r2SCAN+rVV10 predicts that monoclinic C7H3AgN2O6 (space group #14) has an Ag 4d electron count per atom (filled states) of 9.8, a centre of gravity of the occupied Ag 4d states with respect to the top of the valence band of -1.78 eV, a C 2p electron count per atom (filled states) of 2.5, a centre of gravity of the occupied C 2p states with respect to the top of the valence band of -5.79 eV, an O 2p electron count per atom (filled states) of 4.5 and a centre of gravity of the occupied O 2p states with respect to the top of the valence band of -4.26 eV.

r²SCAN gives rhombohedral thorium platinum aluminum germanide ThPtAl4Ge2 (space group #166) an enthalpy of formation of -0.69 eV per atom.

r²SCAN predicts that Sc5GeS4 (space group I4/m) has a C11 of 207 GPa, a C12 of 51.8 GPa, a C13 of 32.8 GPa, a C33 of 238 GPa, a C44 of 47.1 GPa and a C66 of 63.8 GPa.

r²SCAN predicts that tetragonal Sc-Zr-Co compound ScZr2Co2 (space group #127) has an absolute value of the nuclear quadrupole coupling constant of zirconium of 25.2 MHz, a maximum zirconium nuclear quadrupole resonance (NQR) frequency of 7.40 MHz, a cobalt electric field gradient (Vzz) of 5.12 ×10²¹ V/m², an EFG asymmetry parameter η at the Co site of 0.06, an absolute value of the nuclear quadrupole coupling constant of cobalt of 52.0 MHz and a maximum cobalt nuclear quadrupole resonance (NQR) frequency of 11.1 MHz.

r2SCAN+rVV10 predicts that orthorhombic La2GeTe (space group #59) has an ε2^inter(3 eV) of 8.7 and an ε2^inter(5 eV) of 8.6.

r2SCAN+U gives LiUCl5 (space group C2/c) a magnetisation μ0M of 0.11 T.

r²SCAN predicts that orthorhombic copper mercury fluoride Cu4HgF12 (space group #71) has a largest sphere-integrated spin magnetisation of 0.95 μB, an average spin splitting in the highest 1 eV of occupied states of 0.010 eV, a mean spin splitting ⟨ΔEs⟩ of the empty bands (lowest 1 eV) of 0.005 eV and an E(best non-AM order) − E(best AM order) of 5.0 meV per magnetic atom.

r2SCAN shifted to the HSE06 gap predicts that triclinic Zr3As4O20 (space group #2) has an absorption threshold for vertical transitions at α = 1 μm⁻¹ of 3.24 eV, a computed excess of the optical onset over the energy gap of 0.08 eV, an absorption threshold for vertical transitions at α = 10 μm⁻¹ of 6.88 eV, a coefficient of direct absorption for 589 nm light of 0.00 per μm and an ideal PCE at 0.5 μm absorber thickness (direct transitions only) of 2.1 %.

r²SCAN predicts that monoclinic CaGeSiO5 (space group #15) has an average QTAIM atomic volume of Ca of 11.4 Å3, an average QTAIM atomic volume of Ge of 6.0 Å3, an average QTAIM atomic volume of Si of 2.8 Å3 and an average QTAIM atomic volume of O of 13.3 Å3.

r²SCAN gives tetragonal cerium manganese germanide CeMnGe (space group #129) a logarithmic volume derivative of the magnetic moment of 0.51 and a bulk modulus (K) of 62.9 GPa.

r²SCAN predicts that Cs2KMgF6 (space group Fm-3m) has a computed electronic band gap of 0.05 eV.

r²SCAN gives CaNiAl (space group Pbcm) a calcium 3d density of states at the Fermi energy per eV per calcium atom of 0.34, a nickel 3d density of states at the Fermi energy per eV per nickel atom of 0.30 and an aluminum 3p density of states at the Fermi energy per eV per aluminum atom of 0.37.

r²SCAN gives trigonal barium zinc ruthenium oxide Ba3ZnRu2O9 (space group #164) an electron band mass of 3.00 m0.

r²SCAN predicts that hexagonal perovskite Ru2Ba3NaO9 has a spectral extent of optical hyperbolicity of 0.17 eV and a mean ε2 over 800–2500 nm (interband only, no Drude term) of 2.4.

r2SCAN+rVV10 gives orthorhombic In-Ga-Bi compound In2GaBi2 (space group #72) an ε2^inter(3 eV) of 9.8 and an ε2^inter(5 eV) of 2.3.

r²SCAN predicts that RhPtP (space group Pcca) has a product of resistivity and electron mean free path along the least favourable axis of 19.7 ×10⁻¹⁶ Ω m².

r2SCAN+rVV10 predicts that monoclinic lanthanum rhodium telluride La2RhTe (space group #11) has a mean ε2 over 800–2500 nm (interband only, no Drude term) of 9.5.

r²SCAN predicts that monoclinic barium silver magnesium fluoride BaAgMgF7 (space group #14) has a silver electric field gradient (Vzz) of -2.25 ×10²¹ V/m², an EFG asymmetry parameter η at the Ag site of 0.21, a barium electric field gradient (Vzz) of -4.91 ×10²¹ V/m², an EFG asymmetry parameter η at the Ba site of 0.99, an absolute value of the nuclear quadrupole coupling constant of barium of 28.0 MHz and a maximum barium nuclear quadrupole resonance (NQR) frequency of 16.1 MHz.

r²SCAN predicts that BaAuGe2 (space group Cmcm) has an average QTAIM atomic volume of Ba of 27.6 Å3, an average QTAIM atomic volume of Au of 28.5 Å3 and an average QTAIM atomic volume of Ge of 24.6 Å3.

r2SCAN+SOC gives Ba2Sb2O5 (space group Pnma) a valence-band spin-splitting energy of 0.00 meV, a linear spin-splitting coefficient for holes of 0.00 eV Å, an energy separation of the spin-split conduction bands of 0.00 meV and a conduction-band spin-splitting coefficient α of 0.00 eV Å.

r²SCAN gives orthorhombic Ti-Mo-Pt compound Ti3MoPt (space group #63) (remark: metallic, and in good metals electrons carry most of the heat) a ratio of bulk modulus to shear modulus of 2.10, a longitudinal speed of sound of 5.64 km/s, a transverse sound velocity of 3.04 km/s, a Debye velocity of 3.40 km/s, a Debye temp. of 405 K and a minimum lattice thermal conductivity of 1.0 W m-1 K-1.

r²SCAN gives orthorhombic Ti-Nb-Al compound Ti2NbAl3 (space group #65) a lightness (L*) of 76, an a* of 0.00, a colour coordinate b* of 1 and a CIELAB chroma C* of 1.

r²SCAN predicts that post-perovskite RhCaO3 has a magnetic moment on the rhodium atom of 0.49 μB.

HSE06 gives monoclinic sodium calcium manganese bromide NaCaMnBr5 (space group #15) a computed electronic band gap of 4.97 eV.

r2SCAN shifted to the HSE06 gap gives BaSr2Y6O12 (space group P-6) a long-wavelength refractive index of 1.92, a clamped-ion dielectric permittivity ε(∞) of 3.69, a real part of the complex refractive index at 589 nm of 1.95, a static electronic birefringence of 0.017, a refractive-index anisotropy at 589 nm of 0.017 and an Abbe coefficient of 43.

r²SCAN gives La2Ni2ZnGa3 (space group Cmmm) a Ni–Ga nearest-neighbor distance of 2.42 Å, a Ni–Zn nearest-neighbor distance of 2.46 Å and a La–Ga nearest-neighbor distance of 3.23 Å.

HSE06 predicts that trigonal potassium silver nickel chloride K3Ag2NiCl8 (space group #164) has a max abs(m) in Ni atomic spheres of 1.50 μB and a max abs(m) in Ag atomic spheres of 0.10 μB.

r2SCAN+U predicts that trigonal potassium calcium cerium bromide KCaCeBr6 (space group #163) has an average QTAIM atomic volume of K of 23.4 Å3, an average QTAIM atomic volume of Ca of 13.9 Å3, an average QTAIM atomic volume of Ce of 21.1 Å3 and an average QTAIM atomic volume of Br of 45.5 Å3.

r2SCAN+rVV10 gives AuBiSb (space group P213) a DOS at EF of 0.45 per eV per atom.

r²SCAN gives tetragonal yttrium tantalum manganese silicide Y2TaMnSi2 (space group #115) an yttrium electric field gradient (Vzz) of -1.78 ×10²¹ V/m², an EFG asymmetry parameter η at the Y site of 0.87, a tantalum electric field gradient (Vzz) of -6.26 ×10²¹ V/m², an EFG asymmetry parameter η at the Ta site of 0.00, an absolute value of the nuclear quadrupole coupling constant of tantalum of 480 MHz and a maximum tantalum nuclear quadrupole resonance (NQR) frequency of 103 MHz.

r2SCAN shifted to the HSE06 gap predicts that RbBaCrH6 (space group F-43m) has an absorption threshold for vertical transitions at α = 10 μm⁻¹ of 5.60 eV, a coefficient of direct absorption for 589 nm light of 0.00 per μm and an ideal PCE at 0.5 μm absorber thickness (direct transitions only) of 0.0 %.

r2SCAN+U gives orthorhombic strontium cobalt tantalum oxide Sr3CoTaO7 (space group #41) an electron band mass of 0.57 m0.